First-principles data

compound	symmetry	system	functional	bulk modulus [GPa]
CdZn3O4	P-4m2	-	MACE-MPA-0 (machine-learned potential)	115
CaIrInSn	Cmc21, orthorhombic	P = 2 GPa	PET-MAD-S 1.6 (machine-learned potential)	82
B19 WIr	Pmma, orthorhombic	-	DFT (r2SCAN)	359
Sn2TiS6	P-31m	-	optPBE-vdW	30
Nb2Rh2TlSb	I-42d, tetragonal	-	PET-OMAD-S (machine-learned potential)	157
PtAgRu6	P2/m, monoclinic	in the CoAgRu6 lattice	DFT (PBEsol)	348
Mg2Ge2P3As	Pm, monoclinic	ordered, space group P1, 58% unlike pairs	PET-MAD-S 1.6 (machine-learned potential)	59
FeTi2Te4	C2/m	-	PET-OMat-S (machine-learned potential)	40
Pb4Cd2Se5Te	P-3m1, trigonal	-	DFT (PBEsol)	57
Ti2Nb3CrN6	P3m1, trigonal	-	MACE-MPA-0 (machine-learned potential)	281
MgCd2SSe2	P3m1	-	PET-OMat-S (machine-learned potential)	63
Ta2Mo5	C2/m, monoclinic	in the V2Mo5 lattice	DFT (PBEsol)	364